Compound; Symmetry; Case; Method; Result; measured
sodium copper oxide NaCuO2; Cmcm, #63; -; r²SCAN; "theoretical density 4.30 g/cm3; decomposition energy (negative if stable) 18 meV/atom; cohesive energy of the solid 3.80 eV/atom"; -
Hf2MoPd intermetallic; Fm-3m, #225; -; r²SCAN+rVV10; "theoretical density 13.16 g/cm3; decomposition energy (negative if stable) 11 meV/atom; cohesive energy of the solid 6.37 eV/atom; electronic DOS g(EF) 0.38 per eV per atom"; -
ilmenite-type CdSnO3; -; -; r²SCAN+rVV10; "theoretical density 7.20 g/cm3; decomposition energy (negative if stable) 7 meV/atom; cohesive energy of the solid 4.38 eV/atom"; CdSnO3 (perovskite type, Pnma): density 7.615 g/cm³ (X-ray cell volume)
strontium scandium oxide SrSc2O4; Fd-3m, #227; -; r²SCAN; "theoretical density 4.05 g/cm3; cohesive energy of the solid 6.62 eV/atom"; SrSc2O4 (Pnma): density 4.59 g/cm³
Sr2SiSe4; P2_1, #4; -; r²SCAN+rVV10; "theoretical density 4.45 g/cm3; decomposition energy (negative if stable) -37 meV/atom; cohesive energy of the solid 4.41 eV/atom"; -
LaRuGe; P4/nmm; -; PBE; "theoretical density 7.74 g/cm3; decomposition energy (negative if stable) -28 meV/atom; cohesive energy of the solid 5.58 eV/atom; electronic DOS g(EF) 0.84 per eV per atom"; -
VO(PO4); P4/n; -; r²SCAN; "theoretical density 3.37 g/cm3; decomposition energy (negative if stable) -76 meV/atom; cohesive energy of the solid 5.61 eV/atom"; -
platinum germanide Pt2Ge; I4/mmm, #139; -; r²SCAN; "theoretical density 15.42 g/cm3; decomposition energy (negative if stable) -33 meV/atom; cohesive energy of the solid 5.51 eV/atom; electronic DOS g(EF) 0.25 per eV per atom"; -
ReO3-type AlF3; -; -; r²SCAN+rVV10; "theoretical density 3.02 g/cm3; decomposition energy (negative if stable) 18 meV/atom; cohesive energy of the solid 5.49 eV/atom"; AlF3 (R-3c): density 3.07 g/cm³ (288 to 298 K), cohesive energy 2067.5 kJ/mol, or 5.3571 eV per atom (298 K, standard enthalpy of atomisation)
CsLiWO4; F-43m; -; r²SCAN; "theoretical density 4.26 g/cm3; cohesive energy of the solid 5.49 eV/atom"; -
sodium indium iodide NaInI2; R-3m, #166; -; r²SCAN; "theoretical density 4.24 g/cm3; decomposition energy (negative if stable) 31 meV/atom; cohesive energy of the solid 2.48 eV/atom"; -
La2PaPO4; R-3m, #166; -; r²SCAN; "theoretical density 7.23 g/cm3; cohesive energy of the solid 7.01 eV/atom"; -
Dy2CBr2; R-3m, #166; -; optB86b-vdW; "theoretical density 7.05 g/cm3; decomposition energy (negative if stable) -18 meV/atom"; -
KBaPt4 intermetallic; F-43m, #216; -; r²SCAN+rVV10; "theoretical density 13.24 g/cm3; decomposition energy (negative if stable) -25 meV/atom; cohesive energy of the solid 5.23 eV/atom; electronic DOS g(EF) 0.27 per eV per atom"; -
La2GeI2; R-3m; -; r²SCAN+rVV10; "theoretical density 5.34 g/cm3; decomposition energy (negative if stable) -18 meV/atom; cohesive energy of the solid 4.56 eV/atom"; -
BaLuPt2; Pmmn; -; r²SCAN; "theoretical density 11.46 g/cm3; decomposition energy (negative if stable) 87 meV/atom; cohesive energy of the solid 5.48 eV/atom; electronic DOS g(EF) 0.50 per eV per atom"; -
Na5TeCl3; Cm, #8; -; r²SCAN+rVV10; "theoretical density 2.38 g/cm3; cohesive energy of the solid 3.01 eV/atom"; -
erbium nickel silicide ErNi2Si2; P4/nmm, #129; -; r²SCAN; "theoretical density 7.87 g/cm3; decomposition energy (negative if stable) -72 meV/atom; electronic DOS g(EF) 0.49 per eV per atom"; -
HfNi6Sb; Fm-3m; -; r²SCAN; "theoretical density 10.80 g/cm3; decomposition energy (negative if stable) 77 meV/atom; cohesive energy of the solid 4.84 eV/atom; electronic DOS g(EF) 0.62 per eV per atom"; -
Ca2H2Te; P-3m1; -; r²SCAN; "theoretical density 3.27 g/cm3; decomposition energy (negative if stable) 101 meV/atom; cohesive energy of the solid 3.29 eV/atom"; -
Tm2Pd2Pb intermetallic; P4/mbm, #127; -; r²SCAN; "theoretical density 11.70 g/cm3; decomposition energy (negative if stable) -45 meV/atom; electronic DOS g(EF) 0.51 per eV per atom"; -
Ho2CF2; P-3m1, #164; -; r²SCAN; "theoretical density 8.78 g/cm3; decomposition energy (negative if stable) -101 meV/atom"; -
bismuth thorium oxide BiThO; P4/nmm, #129; no spin; r²SCAN; "theoretical density 11.20 g/cm3; cohesive energy of the solid 5.97 eV/atom; electronic DOS g(EF) 0.516 per eV per atom"; -
potassium indium oxide KInO2; R-3m, #166; -; r²SCAN; "theoretical density 5.33 g/cm3; decomposition energy (negative if stable) -117 meV/atom; cohesive energy of the solid 4.05 eV/atom"; -